We ran PBE on ZrSn3GeC3 in R3m and found that its D_calc is 6.025 g/cm3, its average nearest-neighbor distance is 2.269 Å, its lattice constant a is 7.682 Å, its length of lattice vector c is 8.995 Å, its mean interatomic distance between tin and its 4 nearest neighbouring atoms is 2.346 Å and its mean interatomic distance between zirconium and its 4 nearest neighbouring atoms is 2.324 Å.

When GaAlAsSb in Pm, monoclinic is calculated with PBE, the D_calc is 4.532 g/cm3, the average nearest-neighbor distance is 2.542 Å, the lattice constant a is 7.327 Å, the lattice parameter b is 4.238 Å, the length of lattice vector c is 7.337 Å and the cell angle beta (conventional cell) is 109.3 degrees.

When K in Im3̄m, cubic is calculated with PBEsol, the D_calc is 0.939 g/cm3. When it is measured, the density is 862 kg/m³ (293 K).

We ran PBEsol on La₂Y₂ScAl₃O₁₂ in P4̄, tetragonal and found that its D_calc is 5.862 g/cm3, its average nearest-neighbor distance is 1.992 Å, its lattice constant a is 5.346 Å, its length of lattice vector c is 7.668 Å, its mean interatomic distance between aluminum and its 6 nearest neighbouring atoms is 1.905 Å and its mean interatomic distance between scandium and its 6 nearest neighbouring atoms is 2.030 Å.

When Al₄AsP₃ in P4̄3m, cubic is calculated with r²SCAN, the D_calc is 2.707 g/cm3, the average nearest-neighbor distance is 2.389 Å, the lattice constant a is 5.530 Å, the mean interatomic distance between phosphorus and its 4 nearest neighbouring atoms is 2.382 Å and the mean interatomic distance between arsenic and its 4 nearest neighbouring atoms is 2.433 Å.

We ran PBEsol on Re₂CrMoO₁₂ in I4/mmm, tetragonal and found that its D_calc is 5.759 g/cm3, its average nearest-neighbor distance is 1.833 Å, its lattice constant a is 5.251 Å, its length of lattice vector c is 14.90 Å, its mean interatomic distance between molybdenum and its 6 nearest neighbouring atoms is 1.909 Å and its mean interatomic distance between chromium and its 6 nearest neighbouring atoms is 1.826 Å.

When Cd₃ZnSeSTe₂ in Cm, monoclinic is calculated with PBEsol, the D_calc is 5.598 g/cm3, the average nearest-neighbor distance is 2.521 Å, the lattice constant a is 8.612 Å, the lattice parameter b is 8.700 Å, the length of lattice vector c is 6.088 Å and the cell angle beta (conventional cell) is 90.19 degrees.

When LaTaO₄ in P2/c, monoclinic is calculated with LDA, the D_calc is 8.032 g/cm3, the average nearest-neighbor distance is 1.995 Å, the lattice constant a is 5.269 Å, the lattice parameter b is 5.605 Å, the length of lattice vector c is 5.416 Å and the cell angle beta (conventional cell) is 97.07 degrees.

When Zr₃Te₂S in R32, rhombohedral is calculated with PBE, the D_calc is 6.983 g/cm3, the average nearest-neighbor distance is 2.816 Å, the lattice constant a is 6.402 Å, the length of lattice vector c is 11.27 Å, the mean interatomic distance between tellurium and its 6 nearest neighbouring atoms is 2.873 Å and the mean interatomic distance between sulfur and its 6 nearest neighbouring atoms is 2.795 Å.

When CuSO₄ in Cmcm, orthorhombic is calculated with PBEsol, the D_calc is 4.032 g/cm3, the average nearest-neighbor distance is 1.561 Å, the lattice constant a is 5.215 Å, the lattice parameter b is 7.783 Å, the length of lattice vector c is 6.477 Å and the mean interatomic distance between sulfur and its 4 nearest neighbouring atoms is 1.488 Å. When CuSO4 (chalcocyanite, Pnma) is measured, the density is 3.902 g/cm³ (synthetic, from X-ray cell).

We ran PBE on SnGe₂ in C2/m, monoclinic and found that its D_calc is 5.244 g/cm3, its average nearest-neighbor distance is 2.558 Å, its lattice constant a is 14.17 Å, its lattice parameter b is 4.287 Å, its length of lattice vector c is 6.082 Å and its cell angle beta (conventional cell) is 115.2 degrees.

We ran PBEsol on Na₃Ba₃BiP₂ in P6̄, hexagonal and found that its D_calc is 4.581 g/cm3, its average nearest-neighbor distance is 3.156 Å, its lattice constant a is 8.119 Å, its length of lattice vector c is 4.775 Å, its mean interatomic distance between phosphorus and its 9 nearest neighbouring atoms is 3.204 Å and its mean interatomic distance between bismuth and its 9 nearest neighbouring atoms is 3.427 Å.

We ran PBEsol on Mg3Zn2CdTe6 in Cm and found that its D_calc is 4.737 g/cm3, its average nearest-neighbor distance is 2.694 Å, its lattice constant a is 7.729 Å, its lattice parameter b is 13.39 Å, its length of lattice vector c is 7.764 Å and its cell angle beta (conventional cell) is 109.3 degrees.

When La₂Pt₃AuSn₃Si in P1, triclinic is calculated with PBEsol, the D_calc is 11.01 g/cm3, the average nearest-neighbor distance is 2.678 Å, the lattice constant a is 6.158 Å, the lattice parameter b is 6.186 Å, the length of lattice vector c is 6.423 Å and the mean interatomic distance between silicon and its 4 nearest neighbouring atoms is 2.459 Å.

When TiNbO₄ in I4̄m2, tetragonal is calculated with PBEsol, the D_calc is 4.670 g/cm3, the average nearest-neighbor distance is 1.988 Å, the lattice constant a is 3.902 Å, the length of lattice vector c is 9.563 Å and the mean interatomic distance between niobium and its 6 nearest neighbouring atoms is 1.996 Å.

We ran PBEsol on Zn₂InGaAl₂O₈ in C2/m, monoclinic and found that its D_calc is 5.610 g/cm3, its average nearest-neighbor distance is 1.956 Å, its lattice constant a is 10.19 Å, its lattice parameter b is 5.831 Å, its length of lattice vector c is 6.000 Å and its cell angle beta (conventional cell) is 124.3 degrees.

When FePd5 in Cm is calculated with PBEsol, the D_calc is 11.45 g/cm3, the average nearest-neighbor distance is 2.649 Å, the lattice constant a is 10.12 Å, the lattice parameter b is 2.730 Å, the length of lattice vector c is 6.416 Å and the cell angle beta (conventional cell) is 105.9 degrees.

We ran PBEsol on K3NaTeSeO6 in P3 and found that its D_calc is 3.465 g/cm3, its average nearest-neighbor distance is 2.082 Å, its lattice constant a is 6.051 Å, its length of lattice vector c is 6.693 Å, its mean interatomic distance between tellurium and its 3 nearest neighbouring atoms is 1.877 Å and its mean interatomic distance between selenium and its 3 nearest neighbouring atoms is 1.720 Å.

We ran PBE on Sn₂SiGe₃ in Cm, monoclinic and found that its D_calc is 4.947 g/cm3, its average nearest-neighbor distance is 2.525 Å, its lattice constant a is 14.03 Å, its lattice parameter b is 4.236 Å, its length of lattice vector c is 6.030 Å and its cell angle beta (conventional cell) is 115.1 degrees.

When AlIn₃P₂AsSb in Pmm2, orthorhombic is calculated with PBE, the D_calc is 4.701 g/cm3, the average nearest-neighbor distance is 2.554 Å, the lattice constant a is 4.284 Å, the lattice parameter b is 8.584 Å, the length of lattice vector c is 6.053 Å and the mean interatomic distance between indium and its 4 nearest neighbouring atoms is 2.683 Å.

We ran PBEsol on Hf₃TiO₈ in Immm, orthorhombic and found that its D_calc is 8.314 g/cm3, its average nearest-neighbor distance is 2.008 Å, its lattice constant a is 6.276 Å, its lattice parameter b is 6.727 Å, its length of lattice vector c is 6.730 Å and its mean interatomic distance between titanium and its 6 nearest neighbouring atoms is 1.983 Å.

We ran PBEsol on Cd₃HgTe₄ in P4̄3m, cubic and found that its D_calc is 6.397 g/cm3, its average nearest-neighbor distance is 2.804 Å, its lattice constant a is 6.480 Å, its mean interatomic distance between cadmium and its 4 nearest neighbouring atoms is 2.802 Å and its mean interatomic distance between mercury and its 4 nearest neighbouring atoms is 2.819 Å.

We ran r²SCAN on In₃Ga₂AlN₆ in Cm, monoclinic and found that its D_calc is 6.261 g/cm3, its average nearest-neighbor distance is 1.977 Å, its lattice constant a is 5.816 Å, its lattice parameter b is 10.05 Å, its length of lattice vector c is 5.397 Å and its cell angle beta (conventional cell) is 90.05 degrees.

When IrRhPt2O8 in Pmmm is calculated with PBE, the D_calc is 10.19 g/cm3, the average nearest-neighbor distance is 1.986 Å, the lattice constant a is 3.191 Å, the lattice parameter b is 6.441 Å, the length of lattice vector c is 6.451 Å and the mean interatomic distance between rhodium and its 6 nearest neighbouring atoms is 2.015 Å.

We ran PBE on Hf₃ZrO₈ in P1, triclinic and found that its D_calc is 9.208 g/cm3, its average nearest-neighbor distance is 2.069 Å, its lattice constant a is 5.061 Å, its lattice parameter b is 5.092 Å, its length of lattice vector c is 5.281 Å and its mean interatomic distance between hafnium and its 7 nearest neighbouring atoms is 2.157 Å.

We ran PBEsol on Al₃SbAs₂ in Cmc2₁, orthorhombic and found that its D_calc is 3.924 g/cm3, its average nearest-neighbor distance is 2.496 Å, its lattice constant a is 12.36 Å, its lattice parameter b is 7.133 Å, its length of lattice vector c is 6.771 Å and its mean interatomic distance between antimony and its 4 nearest neighbouring atoms is 2.657 Å.

We ran r²SCAN on HfZr₃NbC₃N₂ in Imm2, orthorhombic and found that its D_calc is 8.276 g/cm3, its average nearest-neighbor distance is 2.265 Å, its lattice constant a is 3.272 Å, its lattice parameter b is 4.581 Å, its length of lattice vector c is 16.31 Å and its mean interatomic distance between hafnium and its 6 nearest neighbouring atoms is 2.271 Å.

When Mg₃CdMnZnO₆ in Cm, monoclinic is calculated with PBEsol, the D_calc is 4.373 g/cm3, the average nearest-neighbor distance is 1.992 Å, the lattice constant a is 17.46 Å, the lattice parameter b is 3.321 Å, the length of lattice vector c is 5.260 Å and the cell angle beta (conventional cell) is 90.53 degrees.

We ran PBE on Li₁₂Cl₉I₂Br in C2/m, monoclinic and found that its D_calc is 2.668 g/cm3, its average nearest-neighbor distance is 2.616 Å, its lattice constant a is 6.566 Å, its lattice parameter b is 11.37 Å, its length of lattice vector c is 12.46 Å and its cell angle beta (conventional cell) is 100.1 degrees.

When In₂Ga₄AlAuSb₈ in Cm, monoclinic is calculated with PBE, the D_calc is 5.603 g/cm3, the average nearest-neighbor distance is 2.712 Å, the lattice constant a is 15.39 Å, the lattice parameter b is 8.958 Å, the length of lattice vector c is 8.975 Å and the cell angle beta (conventional cell) is 125.2 degrees.

We ran PBEsol on FeCo in Pm3̄m, cubic and found that its D_calc is 8.707 g/cm3, its average nearest-neighbor distance is 2.423 Å, its mean interatomic distance between iron and its 8 nearest neighbouring atoms is 2.423 Å and its mean interatomic distance between cobalt and its 8 nearest neighbouring atoms is 2.423 Å. When it is measured, the density is 8.2 g/cm³ (wairauite).

We ran r²SCAN+D3(BJ) on ThS₃ in P2₁/m, monoclinic and found that its D_calc is 5.324 g/cm3, its average nearest-neighbor distance is 2.468 Å, its lattice constant a is 5.463 Å, its lattice parameter b is 4.159 Å, its length of lattice vector c is 9.083 Å and its cell angle beta (conventional cell) is 97.24 degrees.